Compound; Symmetry; Case; Method; Remark; Result
Mg6Pd2AlGa; Pmm2; -1% uniaxial strain along [010]; r²SCAN; -; "average DOS within approximately ±0.2 eV of the Fermi level 0.349 states/eV per atom; longitudinal stress in uniaxial tension (+) or compression (−) -0.580 GPa"
monoclinic C2H8FN4O4P; No. 9; -; r²SCAN+D3(BJ); doubtful; electron effective mass 3.40 m₀
orthorhombic intermetallic Ta3AgAu2Zn6; No. 65; -; GGA-PBEsol; -; K_0 154 GPa
orthorhombic Au3RuF7 (gold ruthenium fluoride); No. 44; -; HSE; -; "average DOS within approximately ±0.4 eV of the Fermi level 0.166 states/eV per atom; spin polarization around the Fermi energy -59.87 %; highest spin moment of any atom 1.457 μ_B"
tetragonal intermetallic V3NbNi2; No. 123; -; GGA-PBEsol; without LO-TO splitting; maximum zone-center phonon frequency (no LO-TO splitting) 253 cm^-1
rhombohedral DyCsSe2 (dysprosium cesium selenide); No. 166; on the lattice of DyTlSe2; PBEsol+U+SOC; -; total magnetic moment per atom 1.2 μB/atom
tetragonal intermetallic In4MnPd5; No. 123; -; HSE; not the ground state; volume per atom 17 Å³ per atom
SrCuSF; P4/nmm; -2.4% uniaxial strain along [001]; GGA-PBEsol; -; "optical absorption threshold at 10 per micron 2.807 eV; reflectance R at λ = 589 nm 22.28 %; n(589 nm) 2.784; optical extinction coefficient at a wavelength of 589 nm 0.106; n(193 nm) 2.418; optical extinction coefficient at a wavelength of 193 nm 0.857"
trigonal PtTiNb2S8 (platinum titanium niobium sulfide); No. 156; at 1.5 GPa; r²SCAN+D3(BJ); -; volume per atom 19 Å³ per atom
HfTa; Pm-3m; -0.75% biaxial strain in the (001) plane; LDA (VWN); -; "average DOS within approximately ±0.2 eV of the Fermi level 1.804 states/eV per atom; average Fermi velocity 4.425 10⁵ m/s"
monoclinic AgBi2ClS3; No. 11; +1% biaxial strain in the (001) plane; rSCAN; -; electron effective mass 0.32 m₀
tetragonal Ag2BeGeS4; No. 121; -; GGA-PBEsol; -; calculated smallest valence-to-conduction band gap at the same k-point 0.632 eV
UAg2Si2; P4/nmm; -; GGA-PBEsol; doubtful; "lattice parameter a 4.154 Å; c 10.49 Å"
monoclinic FeSn (iron monostannide); No. 12; spins ferromagnetic; GGA-PBEsol; -; total magnetic moment per atom 0.9 μB/atom
orthorhombic intermetallic Hf3Ga3Al2; No. 47; -; GGA-PBEsol; without LO-TO splitting; maximum zone-center phonon frequency (no LO-TO splitting) 305 cm^-1
Mg2Cu; Fm-3m; -; DFT-LDA; -; "average DOS within approximately ±0.2 eV of the Fermi level 0.442 states/eV per atom; average Fermi velocity 9.997 10⁵ m/s; energy difference ΔE with respect to the P-3m1 phase 15.65 meV/atom"
Li3AsS3Te; R3m; -; DFT-LDA; -; electron effective mass 0.64 m₀
monoclinic BaZnGa2Ge (barium zinc gallium germanide); No. 5; -; GGA-PBEsol; -; volume per atom 22 Å³ per atom
orthorhombic Ca2LaPb3PdPt2; No. 38; -; HSE; -; calculated E_gap 0.0 eV
trigonal C6Ge2Nb3Si5; No. 156; -; HSE; doubtful: it includes the strain energy of another functional's geometry; E_form 0.1 eV/atom
cubic NaAc2FeO6 (sodium actinium iron oxide); No. 225; -; PBEsol+SOC; not the ground state; "highest spin moment of any atom 2.316 μ_B; maximum absolute m_orb over all atomic sites 0.008 μ_B"
rhombohedral intermetallic BaPdLiGa; No. 160; -; TPSS; -; "average DOS within approximately ±0.2 eV of the Fermi level 0.763 states/eV per atom; average Fermi velocity 3.411 10⁵ m/s"
hexagonal HfN2SiTi4; No. 187; -; BEEF-vdW; -; volume per atom 14 Å³ per atom
cubic Ba2O6SeZn; No. 225; +1.2% uniaxial strain along [001]; SevenNet-0 (machine-learned potential); -; "strain energy -1.250 meV/atom; longitudinal stress in uniaxial tension (+) or compression (−) -1.341 GPa"